Relaxed structures from a DFT study of Al substituting for Hf at the (011) twin boundary in monoclinic HfO2

They can include metastable forms and reference structures, such as a clean host or a free molecule. Learned potentials proposed many of the starting structures, and made any amorphous part.

A periodic cell (1 Al, 107 Hf and 216 O atoms, charge -1), relaxed in r2SCAN:
324
Lattice="9.3556 -7.3571 0 5.9847 7.3571 0 -0.0218 0.1695 32.8333" pbc="T T T"
O 9.721 -6.433 0.262
O 5.479 0.927 0.261
O 10.592 0.925 0.26
O 6.04 -1.638 1.149
O 6.91 5.717 1.149
O 11.153 -1.639 1.151
Hf 9.113 -4.685 1.49
O 3.305 -2.577 1.48
O 8.419 -2.577 1.481
O 3.116 1.267 1.458
O 8.231 1.268 1.459
O 13.345 1.267 1.458
Hf 4.869 2.672 1.492
Hf 9.984 2.673 1.49
O 4.176 4.779 1.483
Hf 4.416 -0.547 1.686
Hf 9.53 -0.546 1.688
Hf 14.644 -0.547 1.687
O 5.726 -4.101 2.347
O 6.595 3.255 2.349
O 10.837 -4.101 2.351
O 9.644 -6.408 2.722
O 5.402 0.949 2.722
O 10.518 0.951 2.721
Hf 6.877 -2.467 2.995
Hf 11.989 -2.467 2.998
Hf 7.748 4.889 2.994
O 2.801 -0.54 3.232
O 7.915 -0.538 3.233
O 13.029 -0.538 3.234
O 8.011 -4.322 3.396
Hf 2.158 1.494 3.383
Hf 7.272 1.496 3.384
Hf 12.388 1.496 3.381
O 3.767 3.034 3.397
O 8.882 3.035 3.394
O 5.101 -1.58 3.501
O 10.215 -1.575 3.506
O 5.973 5.779 3.504
O 10.445 -5.099 4.946
O 6.203 2.258 4.946
O 11.319 2.261 4.942
O 7.518 -2.401 5.024
O 12.627 -2.403 5.026
O 8.389 4.953 5.023
Hf 4.006 -0.909 5.09
Hf 9.115 -0.907 5.095
Hf 14.229 -0.911 5.092
O 3.336 1.126 5.182
O 8.452 1.129 5.182
O 13.564 1.128 5.184
Hf 9.531 3.092 5.449
Hf 8.658 -4.268 5.45
Hf 4.413 3.086 5.45
O 0.63 -0.319 6.001
O 5.75 -0.318 5.995
O 10.854 -0.316 6.012
O 4.695 -2.672 6.059
O 9.805 -2.675 6.059
O 5.561 4.679 6.059
Hf 1.772 1.252 6.696
Hf 6.886 1.252 6.697
Hf 11.998 1.256 6.692
O 7.099 -4.155 6.946
O 2.851 3.192 6.942
O 7.963 3.189 6.94
Hf 6.463 -2.113 6.961
Hf 11.567 -2.121 6.966
Hf 7.329 5.234 6.956
O 2.909 -0.639 7.066
O 8.027 -0.63 7.072
O 13.134 -0.636 7.067
O 10.248 2.164 7.247
O 9.374 -5.207 7.254
O 5.122 2.137 7.25
O 5.325 -1.48 8.528
O 10.417 -1.512 8.54
O 6.189 5.864 8.523
O 2.42 1.296 8.717
O 7.533 1.289 8.722
O 12.654 1.303 8.709
Hf 8.238 -4.567 8.832
O 12.708 -2.538 8.839
Hf 3.991 2.773 8.833
Hf 9.102 2.777 8.829
O 8.461 4.816 8.841
O 7.61 -2.521 8.851
Hf 3.559 -0.596 9.093
Hf 8.676 -0.578 9.116
Hf 13.798 -0.597 9.089
O 9.844 0.987 9.72
O 5.755 3.315 9.726
O 8.943 -6.378 9.772
O 9.979 -4.003 9.759
O 4.697 0.972 9.782
O 10.853 3.353 9.752
Hf 6.044 -2.406 10.343
Hf 11.154 -2.422 10.341
Hf 6.893 4.908 10.331
O 1.978 -0.483 10.584
O 7.123 -0.483 10.612
O 12.222 -0.472 10.587
O 7.172 -4.27 10.744
Hf 6.44 1.538 10.716
Hf 1.328 1.562 10.705
Hf 11.578 1.582 10.656
O 4.243 -1.588 10.83
O 8.039 3.025 10.768
O 2.926 3.068 10.762
O 5.11 5.742 10.825
O 9.443 -1.471 10.916
O 9.567 -5.167 12.272
O 10.38 2.039 12.274
O 5.328 2.212 12.288
O 6.708 -2.367 12.391
O 11.745 -2.362 12.418
Hf 3.131 -0.86 12.387
Hf 13.397 -0.822 12.399
O 7.519 4.955 12.369
Hf 8.315 -0.888 12.51
O 2.518 1.17 12.528
O 12.739 1.225 12.465
O 7.626 1.145 12.578
Hf 7.832 -4.236 12.796
Hf 3.556 3.105 12.796
Hf 8.653 3.053 12.808
O 4.973 -0.311 13.068
O 5.906 7.056 13.06
O 3.822 -2.666 13.379
O 9.026 -2.694 13.42
O 4.683 4.759 13.438
O 10.038 -0.478 13.67
Al 10.702 -2.295 14.004
Hf 10.243 -6.153 14.126
Hf 5.949 1.191 14.13
Hf 11.207 1.222 14.071
O 11.317 -4.169 14.219
O 12.516 -0.439 14.234
Hf 6.436 5.326 14.243
O 6.246 -4.122 14.261
Hf 5.505 -2.03 14.274
O 7.216 -0.651 14.31
O 2.18 -0.641 14.314
O 7.114 3.208 14.269
O 8.579 -5.124 14.647
O 4.335 2.305 14.65
O 9.502 2.227 14.681
O 4.873 -0.28 15.524
O 5.773 6.966 15.568
O 11.563 -2.262 15.744
Hf 7.454 -4.263 16.096
O 6.531 -2.371 16.081
Hf 8.05 -0.765 16.135
Hf 13.176 -0.741 16.052
O 7.058 1.29 16.142
O 12.174 1.27 16.141
Hf 8.325 3.056 16.088
Hf 3.162 3.185 16.056
O 7.459 4.957 16.069
Hf 3.011 -0.733 16.15
O 1.959 1.298 16.155
O 3.976 -2.583 16.312
O 8.947 -2.627 16.369
O 4.724 4.738 16.395
O 9.894 -0.212 16.605
O 4.31 2.268 17.542
O 8.572 -5.13 17.551
O 9.405 2.281 17.608
Hf 10.43 -2.065 17.732
Hf 6.253 5.161 17.823
O 6.208 -4.175 17.938
O 11.332 -4.022 17.868
Hf 5.435 -2.223 17.873
O 12.182 -0.804 17.861
O 1.879 -0.714 17.895
O 7.053 -0.69 17.922
Hf 10.991 1.109 18.039
O 7.039 3.192 17.965
Hf 10.209 -6.167 18.064
Hf 5.958 1.232 18.081
O 4.525 -0.371 18.323
O 14.795 -0.368 18.428
O 3.812 -2.72 19.027
O 8.909 -2.73 19.005
O 9.935 -0.391 19.022
O 4.749 4.588 19.098
Hf 7.725 -4.327 19.405
Hf 3.471 3.07 19.39
Hf 8.601 3.06 19.435
O 12.609 1.107 19.622
O 2.38 1.155 19.593
Hf 3.016 -0.904 19.729
Hf 13.214 -0.929 19.736
O 7.505 1.141 19.659
O 6.531 -2.384 19.848
Hf 8.163 -0.914 19.819
O 9.405 -5.409 19.933
O 11.723 -2.416 19.901
O 5.127 1.892 19.938
O 10.302 2.058 19.943
O 7.444 5.002 19.851
O 4.298 -1.3 21.276
O 5.162 6.072 21.291
O 7.086 -4.337 21.445
O 9.318 -1.465 21.402
Hf 1.251 1.573 21.518
Hf 6.364 1.573 21.518
Hf 11.475 1.569 21.485
O 2.839 2.989 21.458
O 7.936 3.036 21.461
O 12.129 -0.456 21.642
O 1.933 -0.435 21.62
O 7.032 -0.447 21.657
Hf 6.79 4.959 21.848
Hf 5.933 -2.414 21.858
Hf 11.054 -2.425 21.864
O 9.846 -3.988 22.344
O 5.57 3.398 22.285
O 10.706 3.392 22.324
O 8.956 -6.337 22.631
O 4.723 1.019 22.64
O 9.802 1.013 22.575
Hf 3.498 -0.526 23.088
Hf 8.616 -0.538 23.123
Hf 13.713 -0.523 23.085
O 12.628 -2.492 23.336
O 8.374 4.876 23.32
Hf 8.166 -4.523 23.396
O 7.491 -2.497 23.353
Hf 3.924 2.836 23.39
Hf 9.039 2.84 23.385
O 2.368 1.367 23.525
O 7.478 1.379 23.528
O 12.588 1.373 23.518
O 5.144 -1.604 23.688
O 10.286 -1.582 23.718
O 6.02 5.756 23.685
O 9.402 -4.943 24.972
O 5.168 2.426 24.963
O 10.267 2.397 24.96
O 2.844 -0.575 25.136
O 13.074 -0.569 25.14
Hf 6.386 -2.033 25.229
Hf 11.514 -2.029 25.24
O 7.955 -0.575 25.151
Hf 7.262 5.331 25.221
O 7.044 -4.066 25.334
O 2.806 3.295 25.328
O 7.923 3.304 25.32
Hf 1.708 1.342 25.536
Hf 6.82 1.344 25.536
Hf 11.938 1.34 25.535
O 0.49 -0.209 26.003
O 5.598 -0.208 25.998
O 10.724 -0.209 26.026
O 4.748 -2.586 26.363
O 9.869 -2.584 26.378
O 5.626 4.776 26.368
Hf 8.631 -4.133 26.775
Hf 4.392 3.225 26.772
Hf 9.501 3.221 26.769
O 3.279 1.268 27.006
O 8.39 1.27 27.006
O 13.506 1.268 27.011
Hf 9.066 -0.75 27.1
Hf 3.949 -0.749 27.092
Hf 14.181 -0.747 27.096
O 7.49 -2.211 27.197
O 12.612 -2.209 27.201
O 8.362 5.149 27.195
O 10.253 -5.259 27.376
O 6.011 2.1 27.372
O 11.127 2.106 27.371
O 5.19 -1.049 28.692
O 10.304 -1.05 28.701
O 6.063 6.312 28.696
O 8.002 -4.17 28.795
O 3.76 3.186 28.793
O 8.872 3.187 28.79
Hf 2.2 1.744 28.885
Hf 7.313 1.744 28.884
Hf 12.426 1.744 28.884
O 2.822 -0.309 28.997
O 7.936 -0.309 28.998
O 13.049 -0.31 29
Hf 6.831 -2.202 29.2
Hf 11.946 -2.202 29.203
Hf 7.703 5.155 29.198
O 5.621 -3.771 29.579
O 10.736 -3.771 29.581
O 6.492 3.586 29.576
O 10.108 -6.153 30.34
O 5.864 1.203 30.336
O 10.978 1.204 30.337
Hf 4.358 -0.379 30.544
Hf 9.472 -0.379 30.548
Hf 14.585 -0.378 30.547
O 7.617 -5.836 30.712
O 3.268 -2.354 30.656
O 8.382 -2.353 30.659
O 3.376 1.52 30.712
O 8.488 1.522 30.711
O 4.141 5.003 30.659
Hf 9.151 -4.324 30.786
Hf 4.91 3.033 30.785
Hf 10.023 3.033 30.785
O 5.985 -1.445 31.076
O 11.099 -1.445 31.08
O 6.857 5.912 31.076
O 5.418 -3.96 32.335
O 10.531 -3.961 32.339
O 6.291 3.397 32.334
O 3.228 -0.458 32.448
O 8.34 -0.457 32.45
O 7.923 -4.174 32.531
Hf 7.138 -2.248 32.541
Hf 12.252 -2.248 32.543
O 13.455 -0.458 32.45
Hf 2.218 1.54 32.471
Hf 7.333 1.541 32.472
Hf 12.445 1.541 32.471
O 3.681 3.183 32.531
O 8.795 3.183 32.531
Hf 8.009 5.108 32.54

A periodic cell (108 Hf and 216 O atoms), relaxed in r2SCAN:
324
Lattice="9.3556 -7.3571 0 5.9847 7.3571 0 -0.0218 0.1695 32.8333" pbc="T T T"
O 9.712 -6.432 0.256
O 5.47 0.927 0.257
O 10.583 0.926 0.255
O 6.024 -1.642 1.145
O 11.137 -1.643 1.147
O 6.894 5.713 1.145
Hf 9.096 -4.688 1.489
O 8.402 -2.581 1.481
O 3.1 1.266 1.456
O 8.215 1.266 1.457
O 13.329 1.266 1.456
Hf 4.852 2.668 1.491
Hf 9.967 2.669 1.49
O 4.16 4.776 1.483
O 9.273 4.776 1.481
Hf 4.399 -0.551 1.681
Hf 14.627 -0.551 1.682
Hf 9.514 -0.55 1.683
O 5.707 -4.105 2.347
O 10.818 -4.104 2.351
O 6.576 3.252 2.35
O 9.626 -6.411 2.719
O 5.383 0.945 2.72
O 10.498 0.947 2.718
Hf 6.854 -2.47 2.991
Hf 11.967 -2.47 2.993
Hf 7.725 4.886 2.991
O 2.78 -0.542 3.23
O 7.894 -0.542 3.23
O 13.008 -0.542 3.231
O 7.99 -4.325 3.397
Hf 2.137 1.491 3.378
Hf 7.25 1.492 3.378
Hf 12.366 1.492 3.377
O 3.747 3.031 3.397
O 8.861 3.032 3.394
O 5.079 -1.582 3.501
O 10.194 -1.577 3.504
O 5.952 5.777 3.504
O 10.415 -5.107 4.945
O 6.174 2.252 4.945
O 11.29 2.255 4.942
O 7.487 -2.405 5.025
O 12.598 -2.406 5.026
O 8.358 4.951 5.025
Hf 3.976 -0.915 5.083
Hf 9.086 -0.914 5.085
Hf 14.2 -0.916 5.085
O 3.308 1.121 5.183
O 8.423 1.123 5.182
O 13.535 1.123 5.185
Hf 8.628 -4.273 5.446
Hf 4.385 3.081 5.446
Hf 9.501 3.086 5.443
O 0.596 -0.323 6.007
O 5.716 -0.324 5.998
O 10.822 -0.322 6.01
O 4.663 -2.677 6.057
O 9.774 -2.68 6.055
O 5.53 4.676 6.059
Hf 1.738 1.246 6.688
Hf 6.851 1.246 6.688
Hf 11.963 1.249 6.684
O 7.065 -4.162 6.948
O 2.82 3.189 6.943
O 7.931 3.187 6.94
Hf 6.426 -2.12 6.956
Hf 11.534 -2.125 6.955
Hf 7.293 5.232 6.954
O 2.875 -0.641 7.068
O 7.991 -0.637 7.073
O 13.101 -0.642 7.07
O 10.212 2.155 7.247
O 9.342 -5.208 7.257
O 5.091 2.135 7.253
O 5.28 -1.489 8.528
O 10.377 -1.514 8.536
O 6.148 5.857 8.533
O 2.379 1.293 8.718
O 7.493 1.29 8.722
O 12.61 1.291 8.712
Hf 8.193 -4.582 8.821
O 12.664 -2.54 8.846
Hf 3.951 2.77 8.823
Hf 9.059 2.776 8.814
O 8.422 4.816 8.845
O 7.567 -2.532 8.864
Hf 3.518 -0.599 9.088
Hf 8.634 -0.586 9.102
Hf 13.754 -0.603 9.086
O 9.796 0.985 9.727
O 5.713 3.322 9.73
O 10.813 3.337 9.74
O 8.907 -6.387 9.765
O 9.927 -4.008 9.769
O 4.658 0.971 9.778
Hf 5.979 -2.431 10.331
Hf 11.101 -2.432 10.328
Hf 6.858 4.912 10.337
O 1.938 -0.486 10.597
O 7.064 -0.481 10.603
O 12.182 -0.474 10.603
Hf 1.288 1.555 10.693
Hf 6.397 1.553 10.694
Hf 11.521 1.559 10.656
O 7.12 -4.315 10.752
O 4.198 -1.591 10.835
O 8.003 3.037 10.769
O 2.885 3.051 10.761
O 5.065 5.743 10.842
O 9.4 -1.455 10.909
O 9.52 -5.195 12.275
O 10.371 2.096 12.28
O 5.285 2.209 12.285
O 6.616 -2.385 12.372
O 11.714 -2.387 12.392
Hf 3.099 -0.875 12.397
Hf 8.182 -0.885 12.437
Hf 13.35 -0.872 12.403
O 7.478 4.952 12.39
O 2.475 1.166 12.545
O 12.692 1.167 12.547
O 7.57 1.164 12.568
Hf 7.764 -4.26 12.769
Hf 3.52 3.086 12.787
Hf 8.614 3.079 12.801
O 4.936 -0.322 13.109
O 5.836 7.022 13.097
O 8.932 -2.685 13.313
O 3.792 -2.659 13.4
O 4.636 4.742 13.46
O 9.858 -0.33 13.62
Hf 10.205 -6.181 14.106
Hf 5.947 1.182 14.117
Hf 11.162 1.259 14.084
O 11.318 -4.188 14.286
O 6.212 -4.116 14.286
Hf 10.628 -2.165 14.287
Hf 5.465 -2.034 14.347
O 7.19 -0.667 14.312
O 2.146 -0.642 14.326
O 12.283 -0.619 14.308
O 7.093 3.222 14.304
Hf 6.38 5.31 14.323
O 8.572 -5.099 14.617
O 4.34 2.284 14.644
O 9.49 2.252 14.678
O 4.905 -0.261 15.573
O 5.784 7.075 15.559
O 9.218 -2.556 16.046
O 11.804 -2.365 16.044
Hf 7.474 -4.297 16.078
O 6.691 -2.369 16.122
Hf 3.018 -0.72 16.141
Hf 8.089 -0.711 16.112
Hf 13.237 -0.727 16.095
O 7.114 1.283 16.134
O 12.253 1.278 16.106
Hf 3.226 3.067 16.109
Hf 8.336 3.057 16.093
O 7.565 4.987 16.104
O 4.107 -2.567 16.237
O 2.019 1.28 16.173
O 4.957 4.786 16.285
O 10.012 -0.232 16.525
O 8.621 -5.093 17.531
O 4.369 2.266 17.565
O 9.435 2.267 17.592
Hf 10.532 -2.06 17.777
O 6.216 -4.191 17.933
O 11.334 -4.104 17.936
Hf 5.487 -2.205 17.864
O 1.932 -0.683 17.908
O 7.112 -0.658 17.905
O 12.244 -0.723 17.887
Hf 6.331 5.173 17.855
Hf 11.047 1.145 18.046
O 7.077 3.187 17.968
Hf 10.261 -6.131 18.091
Hf 6.019 1.229 18.112
O 4.605 -0.364 18.383
O 14.84 -0.352 18.431
O 8.886 -2.69 18.844
O 3.834 -2.713 18.97
O 9.966 -0.37 18.982
O 4.749 4.609 19.04
Hf 7.747 -4.312 19.401
Hf 3.505 3.072 19.422
Hf 8.645 3.064 19.44
O 12.664 1.138 19.636
O 2.426 1.152 19.631
Hf 3.062 -0.898 19.743
Hf 13.266 -0.907 19.75
O 7.551 1.144 19.665
O 6.576 -2.38 19.831
Hf 8.197 -0.9 19.802
O 7.482 5.002 19.849
O 9.446 -5.36 19.934
O 11.73 -2.389 19.862
O 5.18 1.922 19.947
O 10.349 2.07 19.934
O 4.326 -1.321 21.276
O 5.195 6.055 21.287
O 7.122 -4.315 21.439
O 9.341 -1.49 21.367
Hf 1.284 1.577 21.536
Hf 6.401 1.577 21.54
Hf 11.514 1.578 21.5
O 2.869 3.022 21.454
O 7.973 3.044 21.456
O 12.165 -0.455 21.631
O 1.963 -0.441 21.627
O 7.062 -0.449 21.645
Hf 5.972 -2.413 21.862
Hf 11.087 -2.42 21.864
Hf 6.832 4.958 21.862
O 5.608 3.4 22.301
O 10.743 3.391 22.328
O 9.886 -3.985 22.358
O 8.976 -6.335 22.611
O 4.744 1.022 22.628
O 9.826 1.01 22.553
Hf 3.527 -0.529 23.097
Hf 8.641 -0.544 23.117
Hf 13.743 -0.526 23.093
O 12.661 -2.487 23.335
O 8.41 4.873 23.326
Hf 8.195 -4.519 23.402
O 7.527 -2.493 23.351
Hf 3.954 2.841 23.402
Hf 9.07 2.839 23.391
O 2.393 1.375 23.515
O 7.506 1.379 23.519
O 12.614 1.377 23.507
O 5.181 -1.6 23.68
O 10.32 -1.572 23.696
O 6.054 5.765 23.682
O 9.42 -4.952 24.968
O 5.19 2.422 24.962
O 10.29 2.392 24.955
O 2.866 -0.569 25.129
O 7.978 -0.571 25.138
O 13.095 -0.564 25.133
Hf 6.411 -2.032 25.236
Hf 11.535 -2.027 25.243
Hf 7.286 5.329 25.233
O 7.066 -4.066 25.327
O 2.829 3.296 25.322
O 7.945 3.3 25.317
Hf 1.729 1.34 25.539
Hf 6.843 1.341 25.539
Hf 11.959 1.338 25.537
O 0.512 -0.211 26.005
O 5.62 -0.21 25.997
O 10.743 -0.211 26.019
O 4.765 -2.586 26.356
O 9.883 -2.584 26.362
O 5.643 4.775 26.364
Hf 8.648 -4.135 26.778
Hf 4.408 3.224 26.777
Hf 9.518 3.219 26.773
O 3.297 1.268 27.003
O 8.408 1.268 27.004
O 13.524 1.268 27.008
Hf 3.968 -0.748 27.096
Hf 9.084 -0.749 27.101
Hf 14.198 -0.746 27.1
O 7.508 -2.209 27.192
O 12.627 -2.207 27.195
O 8.38 5.151 27.191
O 10.271 -5.257 27.369
O 6.028 2.098 27.367
O 11.144 2.103 27.364
O 5.202 -1.045 28.691
O 10.315 -1.048 28.697
O 6.075 6.315 28.695
O 8.011 -4.169 28.79
O 3.769 3.187 28.789
O 8.881 3.187 28.785
Hf 2.21 1.743 28.889
Hf 7.323 1.743 28.888
Hf 12.436 1.743 28.887
O 2.832 -0.31 28.994
O 7.946 -0.31 28.995
O 13.059 -0.311 28.997
Hf 6.839 -2.203 29.2
Hf 11.954 -2.202 29.203
Hf 7.71 5.155 29.199
O 5.627 -3.772 29.573
O 10.743 -3.772 29.577
O 6.499 3.586 29.573
O 10.119 -6.152 30.343
O 5.876 1.204 30.341
O 10.988 1.204 30.34
Hf 4.36 -0.381 30.549
Hf 9.474 -0.38 30.552
Hf 14.587 -0.38 30.551
O 7.625 -5.837 30.709
O 3.273 -2.355 30.655
O 8.386 -2.354 30.658
O 3.384 1.52 30.709
O 8.496 1.521 30.709
O 4.145 5.003 30.658
Hf 9.156 -4.323 30.787
Hf 4.915 3.034 30.787
Hf 10.028 3.034 30.786
O 5.989 -1.447 31.07
O 11.103 -1.446 31.073
O 6.861 5.911 31.071
O 5.418 -3.958 32.331
O 10.531 -3.959 32.335
O 6.29 3.399 32.331
O 3.223 -0.46 32.447
O 8.336 -0.459 32.448
O 13.45 -0.46 32.449
O 7.919 -4.177 32.527
Hf 7.13 -2.253 32.541
Hf 12.244 -2.253 32.542
Hf 2.21 1.537 32.465
Hf 7.324 1.538 32.466
Hf 12.438 1.538 32.465
O 3.677 3.181 32.527
O 8.791 3.181 32.527
Hf 8.001 5.104 32.541
